A Zn atom (bonded to 4 O; 3.70 Å from the defect) at an O vacancy (charge +2; the missing O was bonded to 4 Zn; nearest metals Zn at 2.4 Å, Zn at 2.8 Å, Zn at 3.0 Å, Zn at 3.1 Å and Ga at 3.6 Å) in a-InGaZnO (In:Ga:Zn = 1:3:6) was studied in LAK on r2SCAN geometries (remark: such values missed their lab check; a learned potential made the glass; includes a lasting rearrangement of the glass), where its ⁶⁷Zn quadrupole coupling constant (C_Q) equals 24.8 MHz. A Zn atom (bonded to 4 O at 1.95 to 2.00 Å) in amorphous In-Zn mixed oxide with a molar In-to-Zn ratio of 1:2 (defect-free quenched configuration #3) was studied in LAK on r2SCAN geometries (remark: such values missed their lab check; a learned potential made the glass), where its ⁶⁷Zn quadrupole coupling constant (C_Q) equals -19.3 MHz. A Zn atom (bonded to 4 O; 3.51 Å from the defect) at interstitial H (charge +1; as a hydroxyl; nearest metals Zn at 2.3 Å, Zn at 2.4 Å, Zn at 2.5 Å, Zn at 2.5 Å and Zn at 2.8 Å) in amorphous In-Zn mixed oxide with a molar In-to-Zn ratio of 1:5 was studied in LAK on r2SCAN geometries (remark: such values missed their lab check; a learned potential made the glass), where its ⁶⁷Zn quadrupole coupling constant (C_Q) equals 38.7 MHz. A Zn atom (bonded to 5 O at 1.99 to 2.47 Å) in amorphous Ga-Zn mixed oxide with a molar Ga-to-Zn ratio of 1:1 (defect-free quenched configuration #7) was studied in r2SCAN with semicore states (remark: such values missed their lab check; a learned potential made the glass), where its ⁶⁷Zn quadrupole coupling constant (C_Q) equals -21.7 MHz. A Zn atom (bonded to 4 O; 3.52 Å from the defect) at an O vacancy holding one H (charge +1; as H on metal; the missing O was bonded to 1 Ga and 2 Zn; nearest metals Zn at 1.7 Å, Zn at 1.8 Å, Ga at 2.9 Å, Zn at 3.0 Å and Zn at 3.5 Å) in amorphous Ga-Zn oxide (Ga:Zn = 1:5) was studied in LAK on r2SCAN geometries (remark: such values missed their lab check; a learned potential made the glass; the sign means little, as η is near 1), where its ⁶⁷Zn quadrupole coupling constant (C_Q) equals -17.3 MHz. A Zn atom (bonded to 4 O at 1.92 to 2.03 Å) in amorphous In-Ga-Zn oxide (In:Ga:Zn = 2:1:3) (defect-free, quenched sample 7) was studied in LAK on r2SCAN geometries (remark: such values missed their lab check; a learned potential made the glass), where its ⁶⁷Zn quadrupole coupling constant (C_Q) equals 24.4 MHz. A Zn atom (bonded to 3 O; 3.34 Å from the defect) at interstitial H (charge +1; as a hydroxyl; nearest metals Zn at 2.4 Å, Zn at 2.4 Å, Zn at 2.6 Å, In at 2.6 Å and In at 2.9 Å) in amorphous In-Zn mixed oxide with a molar In-to-Zn ratio of 1:3 was studied in HSE06 on r2SCAN geometries (remark: such values missed their lab check; a learned potential made the glass), where its ⁶⁷Zn quadrupole coupling constant (C_Q) equals 53.9 MHz. A Zn atom (bonded to 3 O and 1 H; to 4 O without the defect; 1.92 Å from the defect) at an O vacancy holding one H (charge +1; as H on metal; the missing O was bonded to 2 Ga and 1 Zn; nearest metals Ga at 1.9 Å, Zn at 2.0 Å, Ga at 2.5 Å, Ga at 2.5 Å and Zn at 3.5 Å) in amorphous Ga-Zn oxide (Ga:Zn = 2:1) was studied in DFT-r2SCAN (remark: such values missed their lab check; a learned potential made the glass; includes a lasting rearrangement of the glass), where its ⁶⁷Zn quadrupole coupling constant (C_Q) equals 41.9 MHz and its electric field gradient asymmetry parameter equals 0.17. Within LAK on r2SCAN geometries, a Zn atom (bonded to 3 O; to 4 O without the defect; 2.40 Å from the defect) at an O vacancy with one H 3.8 Å away (charge -1; as H on metal; the missing O was bonded to 2 Ga and 1 Zn; the metals nearest to the vacant site are Zn at 1.7 Å, Ga at 1.8 Å, Zn at 2.1 Å, Zn at 2.4 Å and Zn at 2.8 Å) in amorphous Ga-Zn mixed oxide with a molar Ga-to-Zn ratio of 1:2 (remark: such values missed their lab check; a learned potential made the glass; metals trap two of the electrons, and in HSE06 such forms are almost never as stable as charge +1) is found to have a ⁶⁷Zn quadrupole coupling constant (C_Q) of 47.2 MHz. Within LAK on r2SCAN geometries, a Zn atom (bonded to 4 O; 3.87 Å from the defect) at an O vacancy (charge 0; the missing O was bonded to 1 In and 2 Ga; nearest metals In at 1.2 Å, Ga at 1.6 Å, Ga at 3.2 Å, Ga at 3.3 Å and Ga at 3.4 Å) in a-InGaZnO (In:Ga:Zn = 1:4:1) (remark: such values missed their lab check; a learned potential made the glass; includes a lasting rearrangement of the glass) is found to have a ⁶⁷Zn quadrupole coupling constant (C_Q) of 28.2 MHz.